Calculated properties

r2SCAN+rVV10 predicts that a-As–Sb–Se (18 at.% As, 24 at.% Sb and 58 at.% Se) (remark: a learned potential made the glass) has a dens. of 4.871 g/cc, a Young's modulus (Y) of 16.668 GPa, a mean coordination of 2.507, an average bond length of 2.557 Å and an energy of formation from the elements of -0.120 eV per atom.